Calculated properties

Pd12Cu3Sb4 (P6_3/m), (0001) face; PET-MAD; MLIP molecular adsorption energy of H2 (MLIP-relaxed structures): -0.25 eV
SnMoO3 (R-3), (0001) face; PET-MAD; MLIP molecular adsorption energy of H2 (MLIP-relaxed structures): -0.11 eV